{"formula": "an O dangling bond (backed by one Si) near the interface of SiO2 on Si(001)", "case": "3.8 Å into the amorphous SiO2 from interface 1, total charge 0, reaction: O-H → bare O + H on a nearby anion", "xc": "RPBE", "remark": "one path at one site in one model; a route with other bond changes is lower; not checked against measurements", "forward barrier [eV]": 2.44, "reverse barrier [eV]": 0.34}